First-principles data

- ordered K0.5Na0.5H (space group P4/mmm): LDA elastic Debye temperature 404.0 K
- Zr3Nb3C2N4 (space group P4mm): r²SCAN+rVV10 density of states within about 0.4 eV of the Fermi level 0.345 states/eV per atom
- Ta5Pd intermetallic (space group P4/mmm), (110) surface, slab thickness = 9.3 Å: r2SCAN mean distance to the nearest neighbour 2.728 Å, distance between the film's outermost nuclei 6.898 Å, shortest distance between two atoms 2.685 Å
- Ag3MnP2O8 (space group P-1), neutral O interstitial, 42-atom cell: r2SCAN (remark: doubtful: the run may have ended in a false, metastable or unconverged electronic or spin state) net spin moment of the cell 14 μB
- Al3N2P (space group Cm), neutral P vacancy (site 2 of 2), 36-atom cell: HSE06 calculated widest gap near the Fermi level 0.863 eV, calculated gap between filled and empty levels 0.863 eV, net spin moment of the cell 1 μB, largest spin moment on one atom 0.084 μB
- kesterite CZTSe (space group I-4), nickel substituting for copper (site 1 of 2), substituted fraction x = 1/8: N12 net spin moment of the cell 1.073 μB, largest spin moment on one atom 0.667 μB
- MoIr8 intermetallic (space group I4/mmm): SG4 density of states within about 0.2 eV of the Fermi level 0.789 states/eV per atom
- Ta2Nb3Ru intermetallic (space group Cmmm), (010) surface, slab thickness = 20.4 Å: PBEsol density of states within about 0.2 eV of the Fermi level 0.787 states/eV per atom
- Ag4Al3 intermetallic (space group I4mm), silicon substituting for aluminum (site 1 of 3), substituted fraction x = 1/15: PET-MAD-S 1.6 (machine-learned potential) substitution energy 0.70 eV
- dinickel silicide (Ni2Si) (space group Fm-3m), (111) surface, slab thickness = 12.1 Å: HSE06 density of states within about 0.2 eV of the Fermi level 0.241 states/eV per atom
- B20 nickel monosilicide(001) slab (space group P2_13), slab thickness = 8.9 Å: r2SCAN mean distance to the nearest neighbour 2.309 Å, distance between the film's outermost nuclei 7.628 Å, shortest distance between two atoms 2.259 Å
- Ni6TiSi3Ge (space group Amm2): HSEsol volume 11.6 Å³/atom
- MgIn2 intermetallic (space group P-62m), (10-10) surface, slab thickness = 14.5 Å: PET-OMAD-S (machine-learned potential) surface energy 0.54 J/m2
- Cu2AlBSe4 (space group I-4), Ge substituting for B, 1 in 4: r2SCAN lattice constant a 5.476 Å, lattice constant c 10.68 Å, mean distance from the doped site to its 4 nearest neighbours 2.503 Å, change in volume per atom 4.160 %
- GaAl2PSb2 (space group Cm): PET-OMAD-S+D3(BJ) (machine-learned potential) formation energy -0.16 eV/atom
- Cu2SiTe4 (space group P-42m), silver substituting for copper, substituted fraction x = 1/8: BEEF-vdW (remark: doubtful: it includes the strain energy of another functional's geometry) substitution energy 0.20 eV
- Cs2Mn3Se4 (cesium manganese selenide) (space group Ibam), neutral native manganese interstitial, supercell of 36 atoms: HISS (remark: not the ground state) calculated widest gap near the Fermi level 1.892 eV, net spin moment of the cell 63 μB, largest spin moment on one atom 4.609 μB
- Pd7Ni intermetallic (space group Fm-3m), cobalt substituting for nickel, substituted fraction x = 1/4: PBEsol (remark: doubtful) net spin moment of the cell 11.9 μB
- TiSn2Pt2Se10 (titanium tin platinum selenide) (space group P3m1), indium substituting for platinum (site 1 of 2), substituted fraction x = 1/6: r²SCAN+rVV10 lattice constant a 3.750 Å, lattice constant c 29.23 Å, mean distance from the doped site to its 6 nearest neighbours 2.718 Å, change in volume per atom 1.330 %
- YScAuAg intermetallic (space group F-43m), (110) surface, slab thickness = 9.8 Å: PBEsol surface energy 1.12 J/m2
- SnGe11 (tin germanide) (space group C222), lead substituting for tin, substituted fraction x = 1/4: LDA density of states within about 0.4 eV of the Fermi level 0.052 states/eV per atom
- MgSc2SnO6 (magnesium scandium tin oxide) (space group P-3m1), (10-10) surface, slab thickness = 5.8 Å: LDA electron affinity 4.34 eV
- MgZr3Co2 intermetallic (space group P4/mmm): LDA (remark: doubtful: it includes the strain energy of another functional's geometry) formation energy -0.18 eV/atom
- Ba4B2N4O (space group Cmce), germanium substituting for boron, substituted fraction x = 1/8: r2SCAN net spin moment of the cell 1 μB, largest spin moment on one atom 0.245 μB
- antimony telluride (Sb2Te3) (space group P-3m1), free-standing 2D crystal, 1L: optB88-vdW cleavage energy 0.34 J/m2
- ordered Cd0.8Hg0.2Se0.2Te0.8 (space group Imm2): MS1 volume 33.8 Å³/atom
- V3Ir intermetallic (space group Fm-3m), (110) surface, slab thickness = 8.4 Å: HISS+SOC work function 4.90 eV
- MgMnF4 (space group C2/c), (010) surface, 10.8 Å film: r²SCAN+rVV10 electron affinity 2.90 eV
- NbNiSn intermetallic (space group P6_3/mmc): optB88-vdW density of states within about 0.4 eV of the Fermi level 0.892 states/eV per atom
- Pd7InGe2 (palladium indium germanide) (space group I4/mmm), (100) surface, slab thickness = 4.0 Å: PBEsol work function 4.78 eV
- ordered Zr0.5Ti0.5AsTe(100) slab (space group Imm2), slab thickness = 3.6 Å: HISS ionization energy 4.90 eV
- Mo2WPt6Cu3 intermetallic (space group Cmmm): r²SCAN+SOC density of states within about 0.4 eV of the Fermi level 0.522 states/eV per atom